Relaxed structures from a DFT study of Ti substituting for Si at the coincidence interface of Si-terminated CoSi2(111) with N-terminated WC-type TaN(0001)

They can include metastable forms and reference structures, such as a clean host or a free molecule. Learned potentials proposed many of the starting structures, and made any amorphous part.

A periodic cell (Co35N48Si69Ta36Ti), relaxed in r2SCAN with the first 45 atoms held:
189
Lattice="9.3964 3.255 0 -7.5171 6.51 0 -0.7754 0.2275 25.0582" pbc="T T T"
Ta 1.243 6.477 20.294
Ta -1.62 7.061 20.345
Ta -4.402 7.584 20.32
Ta 0.317 9.251 20.282
Ta 0.34 1.654 20.4
Ta -2.516 2.176 20.389
Ta 5.021 3.206 20.403
Ta 2.19 3.766 20.399
Ta -0.641 4.386 20.411
Ta -3.502 4.877 20.402
Ta -6.312 5.417 20.385
Ta 4.037 5.917 20.4
N -1.221 1.073 21.616
N 5.325 4.849 21.649
N 1.466 8.096 21.562
N -2.223 3.815 21.657
N -5.101 4.271 21.656
N -0.349 6.086 21.668
N -5.903 7.038 21.727
N -1.121 8.677 21.718
N 3.455 2.626 21.77
N 0.604 3.313 21.799
N 2.375 5.402 21.755
N -3.159 6.54 21.75
Si 0.085 7.573 22.545
Si -4.241 7.507 22.83
Si 1.646 4.193 22.98
Si -0.588 0.895 23.198
Si -2.207 4.074 23.346
Si 5.314 4.475 23.313
Si 3.679 7.435 23.266
Co -2.213 6.383 23.612
Co -6.064 6.495 23.664
Co 6.92 2.899 23.793
Co 3.489 3.047 23.754
Co 1.75 6.306 23.801
Co -0.223 3.015 23.899
Co -4.011 3.235 24.411
Si -0.274 5.268 24.539
Si -4.089 5.486 24.519
Si 1.522 8.485 24.531
Si -2.158 1.924 24.7
Si 1.625 2.029 24.684
Si 3.479 5.184 24.723
Si -2.314 8.387 24.719
Si -1.404 6.018 0.985
Si 2.319 6.034 1.032
Si -5.233 6.055 0.988
Si 0.389 9.244 1.048
Si 0.449 2.767 1.107
Si 4.184 2.777 1.094
Si 6.028 5.914 1.453
Co -3.32 4.901 1.689
Co 0.429 4.947 1.781
Co 2.3 8.209 1.761
Co -1.435 1.629 1.894
Co 2.323 1.658 1.865
Co 4.126 4.9 1.935
Co -1.485 8.151 1.871
Si 0.447 0.577 2.643
Si -1.429 3.848 2.624
Si -3.348 7.05 2.616
Si 0.43 7.104 2.58
Si 4.143 7.13 2.619
Si 2.254 3.823 2.658
Si 6.045 3.776 2.702
Si -3.358 4.9 4.076
Si 0.393 4.902 4.113
Si 2.293 8.185 4.107
Si -1.495 1.623 4.193
Si 2.265 1.656 4.164
Si 4.12 4.892 4.212
Si -1.497 8.167 4.171
Co -1.496 3.792 4.91
Co -3.392 7.063 4.9
Co 0.425 7.089 4.854
Co 4.169 7.093 4.9
Co 0.396 0.574 4.956
Co 2.233 3.804 4.956
Co 5.997 3.824 4.988
Si -1.469 5.998 5.537
Si 4.12 2.728 5.735
Si -5.268 5.987 5.715
Si 2.277 6 5.665
Si 0.383 9.248 5.673
Si 0.371 2.72 5.76
Si 6.013 5.984 5.753
Si 0.419 7.119 7.134
Si -1.509 3.754 7.182
Si 2.235 3.774 7.226
Si -3.458 7.137 7.179
Si 4.107 7.052 7.17
Si 0.353 0.577 7.256
Si 5.962 3.816 7.268
Co -1.495 6.05 7.769
Co 2.294 5.97 7.979
Co 0.347 9.247 7.971
Co 4.056 2.719 8.112
Co -5.326 5.94 8.07
Co 0.335 2.734 8.174
Co 5.954 5.994 8.176
Si -3.322 4.981 8.327
Si 0.351 4.982 8.437
Si 4.07 4.838 8.837
Si -1.553 8.137 8.76
Si 2.153 8.078 8.796
Si -1.56 1.589 8.855
Si 2.225 1.567 8.918
Si -1.573 5.838 10.04
Si 0.292 9.153 10.192
Si 2.188 5.776 10.262
Si -5.563 5.866 10.326
Si 0.363 2.3 10.425
Co -3.557 4.67 10.421
Si 5.881 5.657 10.434
Co 0.252 4.488 10.549
Ti 4.025 2.62 10.59
Co -1.445 8.002 11.097
Co -1.557 1.411 11.205
Co 1.889 7.869 11.17
Co 2.178 1.292 11.381
Si -1.774 3.732 11.563
Co 3.996 4.878 11.648
Si -3.345 6.609 11.562
Si 4.104 7.125 11.644
Si 0.14 6.396 11.672
Si 6.066 3.634 12.037
Si 1.694 3.948 12.146
Si -7.444 6.602 12.242
N 3.118 2.893 12.421
N -1.281 8.741 13.138
N -1.192 1.051 13.161
N -2.14 3.816 13.25
N 5.311 4.756 13.209
N 2.427 5.295 13.223
N -6.034 7.082 13.182
N 1.613 8.253 13.159
N -5.033 4.306 13.278
N -0.291 6.01 13.282
N -3.163 6.492 13.26
N 0.643 3.305 13.377
Ta -2.497 2.166 14.515
Ta -3.453 4.866 14.528
Ta 4.067 5.911 14.534
Ta 1.277 6.543 14.521
Ta -1.588 7.083 14.515
Ta -4.428 7.582 14.506
Ta 0.3 9.219 14.531
Ta 0.314 1.675 14.587
Ta 4.979 3.22 14.583
Ta -0.624 4.371 14.574
Ta -6.246 5.417 14.559
Ta 2.203 3.78 14.657
N -1.266 1.097 16.02
N -2.204 3.791 16.014
N -5.019 4.312 16.015
N 5.318 4.868 16.018
N 2.509 5.424 16.035
N -0.315 5.988 16.008
N -3.153 6.507 15.989
N -5.961 7.061 16.025
N 1.566 8.144 16.005
N -1.269 8.683 16.011
N 3.441 2.689 16.066
N 0.619 3.268 16.074
Ta 1.243 6.511 17.435
Ta -1.583 7.049 17.437
Ta -4.399 7.583 17.447
Ta 0.303 9.228 17.43
Ta 0.299 1.632 17.479
Ta -2.518 2.174 17.461
Ta 5.002 3.25 17.472
Ta 2.185 3.793 17.496
Ta -0.646 4.346 17.476
Ta -3.462 4.872 17.458
Ta -6.273 5.419 17.452
Ta 4.066 5.96 17.472
N 1.555 8.134 18.846
N -1.256 1.106 18.883
N 3.444 2.704 18.905
N 0.612 3.269 18.924
N -2.212 3.809 18.92
N -5.04 4.329 18.909
N 5.316 4.867 18.915
N 2.496 5.408 18.892
N -0.338 5.976 18.87
N -3.155 6.495 18.88
N -5.973 7.045 18.895
N -1.264 8.673 18.868

A periodic cell (Co35N48Si70Ta36), relaxed in r2SCAN with the first 45 atoms held:
189
Lattice="9.3964 3.255 0 -7.5171 6.51 0 -0.7754 0.2275 25.0582" pbc="T T T"
Ta 1.243 6.477 20.294
Ta -1.62 7.061 20.345
Ta -4.402 7.584 20.32
Ta 0.317 9.251 20.282
Ta 0.34 1.654 20.4
Ta -2.516 2.176 20.389
Ta 5.021 3.206 20.403
Ta 2.19 3.766 20.399
Ta -0.641 4.386 20.411
Ta -3.502 4.877 20.402
Ta -6.312 5.417 20.385
Ta 4.037 5.917 20.4
N -1.221 1.073 21.616
N 5.325 4.849 21.649
N 1.466 8.096 21.562
N -2.223 3.815 21.657
N -5.101 4.271 21.656
N -0.349 6.086 21.668
N -5.903 7.038 21.727
N -1.121 8.677 21.718
N 3.455 2.626 21.77
N 0.604 3.313 21.799
N 2.375 5.402 21.755
N -3.159 6.54 21.75
Si 0.085 7.573 22.545
Si -4.241 7.507 22.83
Si 1.646 4.193 22.98
Si -0.588 0.895 23.198
Si -2.207 4.074 23.346
Si 5.314 4.475 23.313
Si 3.679 7.435 23.266
Co -2.213 6.383 23.612
Co -6.064 6.495 23.664
Co 6.92 2.899 23.793
Co 3.489 3.047 23.754
Co 1.75 6.306 23.801
Co -0.223 3.015 23.899
Co -4.011 3.235 24.411
Si -0.274 5.268 24.539
Si -4.089 5.486 24.519
Si 1.522 8.485 24.531
Si -2.158 1.924 24.7
Si 1.625 2.029 24.684
Si 3.479 5.184 24.723
Si -2.314 8.387 24.719
Si -1.406 6.022 0.988
Si 2.318 6.037 1.032
Si -5.235 6.06 0.988
Si 0.383 9.247 1.05
Si 0.446 2.768 1.109
Si 4.181 2.781 1.094
Si 6.019 5.92 1.456
Co -3.323 4.911 1.696
Co 0.429 4.947 1.785
Co 2.297 8.213 1.76
Co -1.445 1.632 1.898
Co 2.319 1.662 1.87
Co 4.121 4.903 1.942
Co -1.491 8.157 1.875
Si 0.441 0.582 2.647
Si -1.434 3.852 2.623
Si -3.354 7.06 2.637
Si 0.427 7.107 2.575
Si 4.139 7.136 2.621
Si 2.252 3.824 2.674
Si 6.035 3.781 2.719
Si -3.367 4.912 4.084
Si 0.392 4.899 4.118
Si 2.286 8.193 4.107
Si -1.513 1.622 4.202
Si 2.256 1.66 4.169
Si 4.113 4.896 4.22
Si -1.508 8.173 4.174
Co 0.419 7.094 4.845
Co -1.505 3.793 4.906
Co -3.402 7.08 4.933
Co 4.162 7.102 4.901
Co 0.382 0.579 4.961
Co 2.232 3.801 4.982
Co 5.978 3.82 5.02
Si -1.471 5.999 5.516
Si -5.282 5.995 5.723
Si 2.271 6.007 5.658
Si 0.374 9.249 5.68
Si 0.362 2.725 5.768
Si 4.105 2.737 5.783
Si 6 5.986 5.758
Si 0.406 7.125 7.121
Si -1.529 3.758 7.176
Si 4.092 7.054 7.174
Si -3.497 7.162 7.217
Si 0.331 0.584 7.265
Si 2.225 3.776 7.259
Si 5.925 3.825 7.313
Co -1.523 6.062 7.735
Co 2.28 5.977 7.965
Co 0.328 9.244 7.981
Co -5.347 5.949 8.077
Co 4.024 2.728 8.223
Co 0.312 2.753 8.179
Co 5.938 6.004 8.176
Si -3.34 4.985 8.307
Si 0.323 5.006 8.417
Si -1.553 8.125 8.732
Si 2.135 8.082 8.805
Si -1.578 1.585 8.861
Si 2.179 1.573 8.945
Si 4.043 4.859 8.927
Si -1.616 5.857 10.022
Si 2.124 5.83 10.239
Si 0.261 9.119 10.219
Si -5.584 5.852 10.334
Si 0.288 2.348 10.441
Co -3.571 4.68 10.399
Si 5.877 5.674 10.429
Si 4.011 2.506 10.544
Co 0.197 4.547 10.526
Co -1.553 7.993 11.044
Co -1.609 1.391 11.208
Co 1.904 7.89 11.184
Co 2.121 1.288 11.321
Si -1.783 3.744 11.542
Co 3.968 4.908 11.504
Si 0.081 6.482 11.642
Si -3.395 6.613 11.553
Si 4.109 7.117 11.643
N 3.049 3.013 11.982
Si 5.986 3.596 11.986
Si 1.631 4.029 12.103
Si -7.412 6.645 12.212
N 1.618 8.264 13.148
N -1.309 8.749 13.136
N -1.177 1.051 13.154
N -2.135 3.819 13.235
N 5.27 4.725 13.173
N 2.425 5.279 13.217
N -6.012 7.101 13.193
N -5.031 4.303 13.276
N -0.287 6.025 13.261
N -3.184 6.512 13.253
N 0.688 3.299 13.369
Ta -2.5 2.162 14.491
Ta -3.446 4.864 14.521
Ta 4.067 5.905 14.519
Ta 1.28 6.543 14.51
Ta -1.587 7.078 14.506
Ta -4.424 7.577 14.533
Ta 0.3 9.218 14.513
Ta 0.318 1.677 14.585
Ta 4.979 3.218 14.594
Ta -0.62 4.369 14.558
Ta -6.244 5.418 14.553
Ta 2.209 3.78 14.671
N -1.266 1.095 16.008
N -2.2 3.789 15.999
N -5.017 4.312 16.008
N 5.319 4.868 16.012
N 2.51 5.426 16.034
N -0.314 5.986 15.998
N -3.149 6.504 15.993
N -5.963 7.06 16.031
N 1.567 8.143 15.995
N -1.267 8.678 16.01
N 3.443 2.691 16.087
N 0.62 3.268 16.073
Ta -6.273 5.418 17.45
Ta 1.244 6.511 17.43
Ta -1.58 7.047 17.436
Ta 0.304 9.227 17.424
Ta 0.297 1.632 17.478
Ta -2.517 2.173 17.453
Ta 5.005 3.25 17.475
Ta 2.185 3.793 17.5
Ta -0.646 4.344 17.47
Ta -3.46 4.87 17.454
Ta 4.068 5.96 17.468
Ta -4.398 7.582 17.455
N 1.555 8.134 18.844
N -1.257 1.105 18.881
N 3.445 2.705 18.908
N 0.611 3.269 18.924
N -2.212 3.808 18.917
N -5.04 4.329 18.907
N 5.317 4.869 18.914
N 2.498 5.41 18.892
N -0.337 5.975 18.868
N -3.153 6.493 18.88
N -5.975 7.043 18.896
N -1.262 8.672 18.867

A periodic cell (Co35N48Si69Ta36Ti), relaxed in r2SCAN with the first 45 atoms held:
189
Lattice="9.3964 3.255 0 -7.5171 6.51 0 -0.7754 0.2275 25.0582" pbc="T T T"
Ta 1.243 6.477 20.294
Ta -1.62 7.061 20.345
Ta -4.402 7.584 20.32
Ta 0.317 9.251 20.282
Ta 0.34 1.654 20.4
Ta -2.516 2.176 20.389
Ta 5.021 3.206 20.403
Ta 2.19 3.766 20.399
Ta -0.641 4.386 20.411
Ta -3.502 4.877 20.402
Ta -6.312 5.417 20.385
Ta 4.037 5.917 20.4
N -1.221 1.073 21.616
N 5.325 4.849 21.649
N 1.466 8.096 21.562
N -2.223 3.815 21.657
N -5.101 4.271 21.656
N -0.349 6.086 21.668
N -5.903 7.038 21.727
N -1.121 8.677 21.718
N 3.455 2.626 21.77
N 0.604 3.313 21.799
N 2.375 5.402 21.755
N -3.159 6.54 21.75
Si 0.085 7.573 22.545
Si -4.241 7.507 22.83
Si 1.646 4.193 22.98
Si -0.588 0.895 23.198
Si -2.207 4.074 23.346
Si 5.314 4.475 23.313
Si 3.679 7.435 23.266
Co -2.213 6.383 23.612
Co -6.064 6.495 23.664
Co 6.92 2.899 23.793
Co 3.489 3.047 23.754
Co 1.75 6.306 23.801
Co -0.223 3.015 23.899
Co -4.011 3.235 24.411
Si -0.274 5.268 24.539
Si -4.089 5.486 24.519
Si 1.522 8.485 24.531
Si -2.158 1.924 24.7
Si 1.625 2.029 24.684
Si 3.479 5.184 24.723
Si -2.314 8.387 24.719
Si -5.236 6.099 0.996
Si -1.412 6.058 0.995
Si 2.317 6.084 1.032
Si 0.446 2.821 1.106
Si 4.184 2.821 1.096
Si 7.901 2.78 1.052
Si 6.013 5.986 1.465
Co -3.329 4.967 1.718
Co 0.427 5.001 1.791
Co 2.293 8.261 1.769
Co -1.447 1.695 1.889
Co 2.32 1.717 1.869
Co 4.121 4.956 1.941
Co -1.485 8.204 1.878
Si 0.441 0.645 2.64
Si -1.434 3.915 2.639
Si -3.352 7.124 2.637
Si 0.427 7.161 2.598
Si 4.133 7.192 2.65
Si 6.042 3.844 2.702
Si 2.248 3.888 2.669
Si -3.371 5.011 4.112
Si 0.384 5.017 4.129
Si 2.279 8.284 4.118
Si -1.492 1.739 4.195
Si 2.261 1.77 4.176
Si 4.112 5.026 4.226
Si -1.496 8.279 4.184
Co 0.395 0.674 4.947
Co -1.499 3.912 4.927
Co -3.384 7.19 4.92
Co 0.414 7.203 4.881
Co 4.144 7.218 4.943
Co 2.225 3.936 4.969
Co 5.997 3.954 4.985
Si -1.473 6.112 5.588
Si 4.112 2.873 5.724
Si 7.896 2.858 5.679
Si -5.259 6.125 5.741
Si 2.255 6.119 5.729
Si 0.373 2.836 5.755
Si -3.392 2.869 5.766
Si 0.368 0.694 7.248
Si -1.469 3.909 7.211
Si 4.062 7.227 7.223
Si -3.418 7.316 7.193
Si 0.414 7.26 7.181
Si 2.182 3.982 7.253
Si 5.956 4.01 7.265
Co -1.45 6.18 7.833
Co 7.849 2.914 7.969
Co 0.356 2.837 8.124
Co 4.049 2.951 8.071
Co 2.213 6.146 8.076
Co -5.263 6.151 8.108
Co -3.468 2.924 8.16
Si -3.287 5.146 8.324
Si -1.563 8.313 8.693
Si -1.558 1.783 8.844
Si 0.32 5.043 8.805
Si 2.187 8.32 8.812
Si 2.23 1.824 8.927
Si 4.012 5.097 8.891
Si -1.6 6.141 10.113
Si 0.237 9.317 10.194
Si 4.01 3.069 10.319
Si 0.311 2.829 10.434
Co -3.592 4.877 10.403
Si 5.869 5.886 10.406
Si 2.068 6.138 10.39
Si -5.463 6.254 10.362
Co -1.801 8.303 10.949
Co 0.11 5.048 11.091
Co 2.105 8.375 11.12
Co -1.597 1.646 11.154
Co 2.52 1.862 11.43
Co 3.933 5.111 11.523
Si -1.843 3.957 11.582
Si -3.375 6.76 11.619
Si 4.091 7.367 11.615
Si 5.994 3.789 11.91
Si 0.278 0.679 11.997
Si 1.787 3.944 12.148
Ti 0.073 7.39 12.102
N -1.273 8.705 13.015
N -1.168 1.056 13.136
N 1.591 8.111 13.133
N 5.285 4.761 13.165
N 2.525 5.243 13.196
N -0.267 5.864 13.177
N 3.31 2.653 13.285
N -2.166 3.813 13.266
N -5.019 4.311 13.285
N -3.159 6.458 13.283
N -6.051 7.091 13.258
N 0.687 3.263 13.378
Ta -2.503 2.142 14.497
Ta 4.972 3.181 14.527
Ta -3.455 4.838 14.544
Ta -6.287 5.393 14.522
Ta 4.075 5.896 14.519
Ta 1.287 6.471 14.506
Ta -1.578 7.031 14.508
Ta -4.414 7.568 14.536
Ta 0.306 9.205 14.476
Ta 0.293 1.649 14.61
Ta -0.619 4.337 14.565
Ta 2.207 3.758 14.686
N -1.279 1.072 16.008
N -2.204 3.768 16.017
N -5.027 4.305 16.005
N 5.316 4.849 16.002
N 2.52 5.41 16.047
N -0.314 5.955 16.009
N -3.141 6.482 16.006
N -5.973 7.036 16.033
N 1.554 8.117 15.984
N -1.26 8.651 15.994
N 3.448 2.669 16.059
N 0.614 3.245 16.092
Ta -6.278 5.404 17.442
Ta 1.243 6.495 17.43
Ta -1.58 7.034 17.432
Ta 0.3 9.21 17.415
Ta 0.296 1.616 17.482
Ta -2.522 2.157 17.454
Ta 5.008 3.235 17.457
Ta 2.186 3.78 17.504
Ta -0.647 4.329 17.477
Ta -3.464 4.857 17.46
Ta 4.067 5.947 17.464
Ta -4.398 7.566 17.454
N 1.553 8.126 18.84
N -1.259 1.096 18.88
N 3.448 2.697 18.905
N 0.611 3.261 18.927
N -2.214 3.8 18.917
N -5.043 4.32 18.908
N 5.316 4.858 18.911
N 2.497 5.402 18.892
N -0.338 5.968 18.87
N -3.153 6.486 18.882
N -5.976 7.033 18.896
N -1.262 8.665 18.863

A slab (Co35N48Si69Ta36Ti), relaxed in r2SCAN with the first 45 atoms held:
189
Lattice="9.3964 3.255 0 -7.5171 6.51 0 0 0 36.38" pbc="T T F"
Ta 7.834 2.741 13.385
Ta 1.243 6.477 13.397
Ta -1.62 7.061 13.447
Ta -4.402 7.584 13.423
Ta 0.34 1.654 13.502
Ta 5.021 3.206 13.506
Ta 2.19 3.766 13.502
Ta -0.641 4.386 13.514
Ta -3.502 4.877 13.504
Ta 6.88 5.431 13.491
Ta 4.037 5.917 13.502
Ta 3.084 8.672 13.487
N -1.221 1.073 14.719
N 1.466 8.096 14.665
N -2.223 3.815 14.759
N 5.325 4.849 14.752
N -0.349 6.086 14.77
N -5.903 7.038 14.83
N 4.295 7.526 14.759
N -1.121 8.677 14.821
N 3.455 2.626 14.873
N 0.604 3.313 14.901
N 2.375 5.402 14.858
N -3.159 6.54 14.853
Si 0.085 7.573 15.648
Si -4.241 7.507 15.932
Si 1.646 4.193 16.083
Si -0.588 0.895 16.301
Si -2.207 4.074 16.448
Si 5.314 4.475 16.415
Si 3.679 7.435 16.369
Co -2.213 6.383 16.715
Co -6.064 6.495 16.767
Co 6.92 2.899 16.895
Co 3.489 3.047 16.857
Co 1.75 6.306 16.904
Co -0.223 3.015 17.001
Co 5.385 6.49 17.513
Si -0.274 5.268 17.642
Si -4.089 5.486 17.621
Si 1.522 8.485 17.634
Si -2.158 1.924 17.802
Si 5.203 1.877 17.822
Si 1.625 2.029 17.787
Si 3.479 5.184 17.825
Ti 9.379 3.262 5.387
N 1.565 8.22 6.348
N 1.47 0.516 6.357
N 8.188 4.289 6.357
N 6.265 2.176 6.507
N 3.393 2.687 6.496
N 0.606 3.234 6.52
N -2.187 3.761 6.503
N 5.347 4.865 6.503
N 2.489 5.465 6.494
N -0.312 6.003 6.488
N -3.197 6.504 6.494
N 4.351 7.606 6.52
Ta -1.61 7.04 7.55
Ta 3.072 1.068 7.606
Ta 4.971 3.241 7.56
Ta 2.18 3.82 7.563
Ta -0.638 4.362 7.565
Ta -3.446 4.861 7.568
Ta 6.906 5.395 7.616
Ta 4.076 5.948 7.568
Ta 1.243 6.547 7.594
Ta 0.304 1.673 7.673
Ta 7.767 2.695 7.657
Ta 3.15 8.647 7.664
N 1.544 0.539 9.134
N 6.239 2.166 9.143
N 3.431 2.706 9.138
N -2.215 3.793 9.147
N 8.129 4.344 9.135
N 5.31 4.882 9.146
N 2.489 5.415 9.136
N -0.331 5.956 9.129
N -3.153 6.504 9.134
N 1.55 8.135 9.12
N 0.61 3.257 9.162
N 4.37 7.584 9.159
Ta 7.813 2.713 10.546
Ta 1.235 6.499 10.537
Ta -1.587 7.045 10.545
Ta 3.116 1.079 10.55
Ta 0.297 1.632 10.578
Ta 4.995 3.253 10.564
Ta 2.179 3.791 10.567
Ta -0.648 4.337 10.571
Ta -3.466 4.873 10.572
Ta 6.871 5.429 10.573
Ta 4.056 5.957 10.573
Ta 3.116 8.672 10.566
N 1.541 0.534 12.003
N -1.256 1.106 11.992
N 6.245 2.164 11.976
N 3.438 2.707 12.003
N 0.613 3.27 12.022
N -2.213 3.807 12.026
N 5.312 4.866 12.021
N 2.491 5.402 11.992
N -0.341 5.971 11.976
N -3.158 6.495 11.989
N 4.352 7.58 12.019
N 1.551 8.129 11.954
Si 3.427 3.01 19.248
Si 7.141 2.967 19.211
Si -6 6.288 19.152
Si -2.17 6.25 19.15
Si 1.556 6.267 19.192
Si -0.308 3.006 19.266
Si 5.268 6.146 19.615
Co -4.087 5.13 19.864
Co 1.533 8.435 19.93
Co 1.572 1.895 20.029
Co 5.274 1.87 20.041
Co -0.327 5.185 19.957
Co 3.37 5.133 20.099
Co 7.202 5.128 20.053
Si -0.304 0.811 20.784
Si -2.18 4.09 20.784
Si 1.502 4.059 20.82
Si -4.102 7.283 20.792
Si -0.331 7.334 20.78
Si 3.38 7.358 20.787
Si 5.295 4.007 20.854
Si 1.544 1.892 22.332
Si 5.298 1.879 22.347
Si -4.097 5.144 22.259
Si -0.338 5.159 22.3
Si 1.538 8.41 22.282
Si 3.406 5.139 22.381
Si 7.174 5.141 22.355
Co -0.341 0.802 23.067
Co -2.225 4.072 23.069
Co 1.523 4.06 23.113
Co 5.29 4.053 23.129
Co -4.099 7.291 23.081
Co -0.324 7.32 23.078
Co 3.421 7.333 23.076
Si -0.354 2.972 23.838
Si 7.184 2.971 23.846
Si -5.986 6.234 23.835
Si -2.209 6.231 23.843
Si 3.406 2.957 23.862
Si 1.545 6.237 23.857
Si 5.296 6.238 23.851
Si -0.342 0.802 25.364
Si -2.221 4.064 25.379
Si 1.54 4.064 25.41
Si 5.291 4.051 25.42
Si -4.091 7.311 25.387
Si -0.337 7.307 25.384
Si 3.425 7.31 25.389
Co -0.346 2.97 26.134
Co 7.182 2.963 26.143
Co -5.976 6.231 26.131
Co 3.408 2.961 26.174
Co -2.214 6.228 26.153
Co 1.543 6.237 26.168
Co 5.308 6.224 26.166
Si 1.523 1.88 26.922
Si 5.299 1.888 26.934
Si -4.1 5.141 26.919
Si -0.333 5.137 26.928
Si 3.42 5.139 26.924
Si 7.187 5.13 26.916
Si 1.548 8.406 26.922
Si -0.34 2.988 28.426
Si 7.165 2.959 28.432
Si -5.963 6.219 28.424
Si 3.372 2.946 28.474
Si -2.218 6.226 28.452
Si 5.339 6.195 28.472
Si 1.545 6.274 28.471
Co 1.486 1.856 29.197
Co 5.285 1.883 29.222
Co -4.091 5.127 29.205
Co 3.42 5.137 29.2
Co 7.226 5.108 29.191
Co -0.331 5.152 29.217
Co 1.546 8.452 29.198
Si -2.216 4.061 29.834
Si 1.553 4.068 29.828
Si 5.279 4.057 29.828
Si -4.095 7.303 29.84
Si -0.343 7.307 29.845
Si 3.428 7.287 29.824

A slab (Co35N48Si69Ta36Ti), relaxed in r2SCAN with the first 45 atoms held:
189
Lattice="9.3964 3.255 0 -7.5171 6.51 0 0 0 36.38" pbc="T T F"
Ta 7.834 2.741 13.385
Ta 1.243 6.477 13.397
Ta -1.62 7.061 13.447
Ta -4.402 7.584 13.423
Ta 0.34 1.654 13.502
Ta 5.021 3.206 13.506
Ta 2.19 3.766 13.502
Ta -0.641 4.386 13.514
Ta -3.502 4.877 13.504
Ta 6.88 5.431 13.491
Ta 4.037 5.917 13.502
Ta 3.084 8.672 13.487
N -1.221 1.073 14.719
N 1.466 8.096 14.665
N -2.223 3.815 14.759
N 5.325 4.849 14.752
N -0.349 6.086 14.77
N -5.903 7.038 14.83
N 4.295 7.526 14.759
N -1.121 8.677 14.821
N 3.455 2.626 14.873
N 0.604 3.313 14.901
N 2.375 5.402 14.858
N -3.159 6.54 14.853
Si 0.085 7.573 15.648
Si -4.241 7.507 15.932
Si 1.646 4.193 16.083
Si -0.588 0.895 16.301
Si -2.207 4.074 16.448
Si 5.314 4.475 16.415
Si 3.679 7.435 16.369
Co -2.213 6.383 16.715
Co -6.064 6.495 16.767
Co 6.92 2.899 16.895
Co 3.489 3.047 16.857
Co 1.75 6.306 16.904
Co -0.223 3.015 17.001
Co 5.385 6.49 17.513
Si -0.274 5.268 17.642
Si -4.089 5.486 17.621
Si 1.522 8.485 17.634
Si -2.158 1.924 17.802
Si 5.203 1.877 17.822
Si 1.625 2.029 17.787
Si 3.479 5.184 17.825
N 1.542 0.548 6.513
N 6.242 2.172 6.504
N 3.427 2.716 6.516
N 0.609 3.262 6.521
N -2.211 3.803 6.524
N 8.124 4.349 6.513
N 5.307 4.886 6.523
N 2.492 5.427 6.514
N -0.333 5.969 6.507
N -3.156 6.51 6.512
N 4.364 7.598 6.52
N 1.545 8.142 6.5
Ta 3.112 1.078 7.578
Ta 0.295 1.626 7.587
Ta 7.812 2.709 7.564
Ta 4.995 3.249 7.584
Ta 2.177 3.792 7.588
Ta -0.644 4.336 7.591
Ta -3.465 4.875 7.592
Ta 6.874 5.423 7.594
Ta 4.058 5.961 7.593
Ta 1.237 6.503 7.567
Ta -1.587 7.045 7.571
Ta 3.113 8.674 7.578
N 1.546 0.539 9.144
N 6.243 2.166 9.133
N 3.429 2.708 9.148
N 8.127 4.347 9.145
N 2.493 5.413 9.145
N -0.334 5.957 9.137
N -3.154 6.499 9.143
N 1.551 8.132 9.128
N 0.609 3.253 9.155
N -2.212 3.794 9.158
N 5.308 4.878 9.156
N 4.368 7.585 9.152
Ta 7.815 2.714 10.536
Ta 1.236 6.502 10.54
Ta -1.587 7.046 10.549
Ta 3.113 1.078 10.553
Ta 0.297 1.63 10.57
Ta 4.996 3.251 10.568
Ta 2.177 3.79 10.571
Ta -0.647 4.336 10.576
Ta -3.468 4.873 10.576
Ta 6.873 5.427 10.578
Ta 4.056 5.958 10.578
Ta 3.114 8.674 10.558
N 1.54 0.534 12.001
N -1.255 1.105 11.991
N 6.249 2.165 11.976
N 3.439 2.707 12.006
N 0.612 3.267 12.024
N -2.214 3.808 12.03
N 5.311 4.867 12.024
N 2.49 5.401 11.996
N -0.342 5.971 11.979
N -3.158 6.495 11.992
N 4.35 7.582 12.02
N 1.55 8.13 11.952
Si -2.168 6.251 19.149
Si 7.144 2.968 19.21
Si -5.999 6.287 19.155
Si 1.559 6.269 19.192
Si -0.305 3.006 19.268
Si 3.429 3.011 19.252
Si 5.278 6.144 19.614
Co -4.084 5.127 19.86
Co 1.533 8.437 19.931
Co 1.573 1.893 20.031
Co 5.278 1.87 20.039
Co -0.324 5.188 19.954
Co 3.378 5.136 20.095
Co 7.209 5.125 20.056
Si -0.299 0.811 20.792
Si -2.174 4.092 20.78
Si 1.505 4.059 20.811
Si -4.098 7.282 20.786
Si -0.329 7.336 20.781
Si 3.383 7.361 20.781
Si 5.3 4.006 20.851
Si 1.548 1.893 22.341
Si 5.302 1.882 22.346
Si -4.095 5.146 22.252
Si -0.334 5.163 22.298
Si 1.544 8.414 22.287
Si 3.415 5.14 22.375
Si 7.183 5.146 22.358
Co -0.338 0.806 23.08
Co -2.221 4.078 23.064
Co 1.531 4.066 23.097
Co 5.3 4.056 23.124
Co -4.095 7.288 23.07
Co -0.32 7.325 23.081
Co 3.427 7.333 23.068
Si -2.204 6.237 23.842
Si 5.302 6.241 23.847
Si -0.344 2.981 23.859
Si 3.41 2.954 23.861
Si 7.189 2.972 23.862
Si -5.981 6.236 23.858
Si 1.548 6.24 23.852
Si -0.341 0.798 25.387
Si -2.236 4.078 25.372
Si 1.539 4.073 25.395
Si 5.335 4.075 25.409
Si -4.078 7.31 25.382
Si -0.326 7.318 25.39
Si 3.425 7.292 25.376
Co -2.197 6.231 26.146
Co -0.372 2.991 26.162
Co 3.456 2.994 26.162
Co 7.184 2.965 26.163
Co -5.965 6.194 26.159
Co 1.547 6.24 26.154
Co 5.307 6.234 26.159
Si -4.079 5.148 26.943
Si 3.421 5.15 26.949
Ti 1.548 1.891 26.999
Si 5.306 1.885 26.954
Si -0.326 5.144 26.95
Si 7.184 5.136 26.952
Si 1.552 8.4 26.954
Si -0.367 2.987 28.501
Si 3.458 2.996 28.504
Si 7.197 2.969 28.463
Si -5.963 6.193 28.501
Si -2.21 6.24 28.452
Si 1.542 6.225 28.457
Si 5.306 6.231 28.468
Co 5.323 1.891 29.247
Co -4.065 5.139 29.234
Co 7.166 5.129 29.243
Co -0.341 5.155 29.244
Co 3.424 5.166 29.242
Co 1.548 8.385 29.248
Co 1.548 1.889 29.332
Si -0.344 0.796 29.903
Si -2.205 4.049 29.899
Si 1.543 4.076 29.899
Si 5.291 4.061 29.904
Si -4.074 7.312 29.9
Si -0.33 7.315 29.905
Si 3.439 7.325 29.9
